DFT results

Task: estimate the r2SCAN+rVV10 result for Ag2ZnSnTeS3 in Cm.
Answer: net moment 0.0 μB/atom